Simulation summary

1. Tl<sub>4</sub>RuO<sub>4</sub> in C2/m, #12: PBEsol formation energy per atom -0.64 eV atom⁻¹
2. Ru6CoSi7 in P4/mmm: r2SCAN bulk modulus K 275 GPa
3. Zr6C in P-31m: PBEsol density of states within about 0.2 eV of the Fermi energy 0.967 states/eV per atom, G<sub>VRH</sub> 48.11 GPa, Young's modulus (Voigt–Reuss–Hill average) 125.5 GPa, elastic stiffness constant C<sub>11</sub> 178.1 GPa, elastic stiffness constant C<sub>12</sub> 69.38 GPa, elastic stiffness constant C<sub>13</sub> 73.08 GPa
4. Sc2FeGa4Sn2 in I4/mmm: r2SCAN lowest zone-center optical phonon frequency (negative if imaginary) 59.19 cm⁻¹
5. CH<sub>4</sub>As<sub>2</sub>O in P-42<sub>1</sub>m, #113, 3 GPa: rVV10 harmonic average of the effective mass of holes over crystal directions 1.236 mₑ
6. Ni2CuGa in P4/mmm, on the lattice of Ni2CuSn: PET-OMat-S (machine-learned potential) elastic stiffness constant C<sub>44</sub> 57.12 GPa, Poisson's ratio (Voigt–Reuss–Hill average) 0.260, polycrystalline longitudinal sound velocity 4.290 km s⁻¹, polycrystalline transverse sound velocity 2.444 km s⁻¹, elastic-constant Debye temperature T<sub>D</sub> 341.1 K
7. TiSTe in P3m1, #156: BEEF-vdW density of states within about 0.2 eV of the Fermi energy 0.501 states/eV per atom
8. Mg<sub>2</sub>TiVIr<sub>2</sub>Zn<sub>2</sub> in P-4m2, #115: SOGGA volume per atom 14.4 Å^3/atom
9. RbCaCl<sub>3</sub> in P4/mbm, #127: HSE06 theoretical E<sub>g</sub> 6.54 eV
10. PdCu<sub>2</sub>In<sub>2</sub> in R-3m, #166: r2SCAN+D3(BJ) formation energy per atom -0.16 eV atom⁻¹
11. AuInGeSe<sub>2</sub>S<sub>2</sub> in C2, #5, +0.8% strain applied along the [100] axis: LDA conduction-band effective mass 0.11 mₑ
12. PbMgSSe in Cm: PBEsol formation energy per atom -0.89 eV atom⁻¹